We ran HSE06 on Ca3SnO [P63/mmc] and found that its calculated minimum vertical gap between the valence and conduction bands is 0.80 eV and its crystal density is 3.70 g/cm3.
We ran r2SCAN+U on Ce8Pt2ZrO20 [C2/m] and found that its calculated minimum vertical gap between the valence and conduction bands is 1.13 eV.